Simulation summary

An ordered monolayer of the sulfonic acid C4H10O3S (R-SO3H → RSO3* + ½ H2, R = butyl) on clean molybdenum (110) surface (3.58 molecules per nm², 1 per cell) was studied in optB88-vdW on rev-vdW-DF2 geometries (remark: this kind of calculation missed its lab check; such changes were mostly too negative; noisy by about 0.05 eV), where its Φ_coated − Φ_uncoated equals -2.63 eV. Within BEEF-vdW on rev-vdW-DF2 geometries, an ordered monolayer of the sulfonic acid C18H38O3S (R-SO3H → RSO3* + H*, R = octadecyl, H* on a surface anion) on bare α-Al2O3(0001) (2.56 molecules per nm², 1 per cell) (remark: this kind of calculation missed its lab check; such changes were mostly too negative) is found to have a coating-induced vacuum level shift without band bending of -0.23 eV. An ordered monolayer of the carboxylic acid C12H22O2 (R-COOH → RCOO* + ½ H2, R = undec-10-enyl) on bare Cu(111) (3.64 molecules per nm², 1 per cell) was studied in optB88-vdW on rev-vdW-DF2 geometries (remark: this kind of calculation missed its lab check; such changes were mostly too negative; noisy by about 0.05 eV), where its Φ_coated − Φ_uncoated equals -0.65 eV. An ordered monolayer of the phosphonic acid C11H25O4P (R-PO(OH)2 → RPO3H* + H*, R = 11-hydroxyundecyl, H* on a surface anion) on unmodified WO3(001) in the monoclinic phase (3.69 molecules per nm², 2 per cell) was studied in optB88-vdW on rev-vdW-DF2 geometries (remark: this kind of calculation missed its lab check; such changes were mostly too negative; protons moved, so the layer isn't quite the equation's product), where its coating-induced vacuum level shift without band bending equals -1.79 eV. Within BEEF-vdW on rev-vdW-DF2 geometries, an ordered monolayer of the carboxylic acid C12H24O2 (R-COOH → RCOO* + H*, R = undecyl, H* on a surface anion) on unmodified HfO2(001) in the monoclinic phase (3.79 molecules per nm², 1 per cell) (remark: this kind of calculation missed its lab check; such changes were mostly too negative; includes a rearrangement of the surface) is found to have a coating-induced vacuum level shift without band bending of -1.68 eV. Within optB88-vdW on rev-vdW-DF2 geometries, an ordered monolayer of the carboxylic acid C7H5F9O2 (R-COOH → RCOO* + H*, R = 1H,1H,2H,2H-perfluorohexyl, H* on a surface anion) on bare Cu2O(111) (2.15 molecules per nm², 2 per cell) (remark: this kind of calculation missed its lab check; such changes were mostly too negative; a non-stoichiometric surface may be more stable; protons moved, so the layer isn't quite the equation's product; includes a rearrangement of the surface) is found to have a coating-induced vacuum level shift without band bending of -0.43 eV. Within BEEF-vdW on rev-vdW-DF2 geometries, an ordered monolayer of the thiol C10H5F17S (R-SH → RS* + H*, R = 1H,1H,2H,2H-perfluorodecyl, H* on a surface anion) on bare anatase TiO2(101) (2.58 molecules per nm², 1 per cell) (remark: this kind of calculation missed its lab check; such changes were mostly too negative; protons moved, so the layer isn't quite the equation's product) is found to have a coating-induced vacuum level shift without band bending of -0.63 eV. Within BEEF-vdW on rev-vdW-DF2 geometries, an ordered monolayer of the thiol C4H10S (R-SH → RS* + ½ H2, R = butyl) on clean tungsten (110) surface (3.54 molecules per nm², 1 per cell) (remark: this kind of calculation missed its lab check; such changes were mostly too negative) is found to have a Φ_coated − Φ_uncoated of -1.65 eV. An ordered monolayer of the amine C12H27N (R-NH2 → RNH2*, R = dodecyl) on clean cobalt (0001) surface (4.76 molecules per nm², 1 per cell) was studied in r2SCAN+rVV10 on rev-vdW-DF2 geometries (remark: this kind of calculation missed its lab check; such changes were mostly too negative), where its Φ_coated − Φ_uncoated equals -3.04 eV. Within r2SCAN+rVV10 on rev-vdW-DF2 geometries, an ordered monolayer of the phosphonic acid C12H27O3P (R-PO(OH)2 → RPO3* + H2, R = dodecyl) on clean (100) facet of TiN (4.48 molecules per nm², 2 per cell) (remark: this kind of calculation missed its lab check; such changes were mostly too negative) is found to have a Φ_coated − Φ_uncoated of 2.08 eV. Within optB88-vdW on rev-vdW-DF2 geometries, an ordered monolayer of the thiol C12H26S (R-SH → RS* + ½ H2, R = dodecyl) on clean gold (111) surface (3.92 molecules per nm², 2 per cell) (remark: this kind of calculation missed its lab check; without the metal adatoms that real thiolates bind; such changes were mostly too negative; noisy by about 0.05 eV; without the herringbone reconstruction) is found to have a Φ_coated − Φ_uncoated of -1.39 eV. Within BEEF-vdW on rev-vdW-DF2 geometries, an ordered monolayer of the thiol C12H10S (R-SH → RS* + ½ H2, R = biphenyl-4-yl) on clean ruthenium (0001) surface (3.97 molecules per nm², 2 per cell) (remark: this kind of calculation missed its lab check; such changes were mostly too negative) is found to have a Φ_coated − Φ_uncoated of -1.67 eV. Within BEEF-vdW on rev-vdW-DF2 geometries, an ordered monolayer of the silanetriol C12H25F3O3Si (O-H* + R-Si(OH)3 → O-Si(OH)2R* + H2O, R = 12,12,12-trifluorododecyl) on α-cristobalite SiO2(101) with 4.9 single silanols per nm² (2.45 molecules per nm², 1 per cell) (remark: this kind of calculation missed its lab check; such changes were mostly too negative; the silanes aren't cross-linked) is found to have a coating-induced vacuum level shift without band bending of 0.36 eV. Within BEEF-vdW on rev-vdW-DF2 geometries, an ordered monolayer of the phosphonic acid C18H39O3P (R-PO(OH)2 → RPO3H* + H*, R = octadecyl, H* on a surface anion) on bare wurtzite ZnO(10-10) (2.98 molecules per nm², 1 per cell) (remark: this kind of calculation missed its lab check; such changes were mostly too negative) is found to have a coating-induced vacuum level shift without band bending of -0.45 eV. Within r2SCAN+rVV10 on rev-vdW-DF2 geometries, an ordered monolayer of the alkene C13H24 (Si-H* + R-CH=CH2 → Si-CH2CH2R*, R = undec-10-enyl) on Si(100)-(2×1):H with one H per dimer Si (3.38 molecules per nm², 2 per cell) (remark: this kind of calculation missed its lab check; such changes were mostly too negative) is found to have a coating-induced vacuum level shift without band bending of -0.52 eV. An ordered monolayer of the phosphonic acid C10H6F17O3P (R-PO(OH)2 → RPO3H* + ½ H2, R = 1H,1H,2H,2H-perfluorodecyl) on clean silver (111) surface (2.32 molecules per nm², 1 per cell) was studied in rev-vdW-DF2 (remark: this kind of calculation missed its lab check; such changes were mostly too negative), where its Φ_coated − Φ_uncoated equals 0.79 eV.